First-principles data

When diffusion of the interstitial H along the (112)[1-10] symmetric tilt grain boundary in θ-CuAl2 is calculated with RPBE (remark: not checked against measurements), the segregation energy from the same defect in bulk CuAl2 (negative if bound) is -0.05 eV.

When diffusion of the interstitial C along the coincidence interface of Al-terminated θ-CuAl2(001) with Ta-terminated WC-type TaN(0001) (domain-matched at 3:15 surface unit cells, 15° twist, TaN carrying strains of 0.1% and -3.7%) is calculated with DFT-PBEsol (remark: the same calculation in r2SCAN missed its lab check; an idealized interface; some host atoms leave their sites in the lowest form), the segregation energy from the same defect in bulk CuAl2 (negative if bound) is -0.50 eV.

We ran RPBE on diffusion of the interstitial H along the coincidence interface of Al-terminated θ-CuAl2(001) with O-terminated α-quartz SiO2(0001) (domain-matched at 3:5 surface unit cells, 15° twist, SiO2 carrying strains of 3.5% and -0.4%) (remark: the same calculation in r2SCAN missed its lab check; an idealized interface) and found that its segregation energy from the same defect in bulk CuAl2 (negative if bound) is -0.62 eV.